DFT results

When BaHf$_{2}$O$_{6}$Sr in R3 (at 10 GPa) is calculated with SCAN+rVV10, the cell volume per atom is 14 A^3/atom.
We ran PET-OMat-S (machine-learned potential) on CdHgMgS$_{3}$ in P3m1 and found that its cell volume per atom is 25 A^3/atom.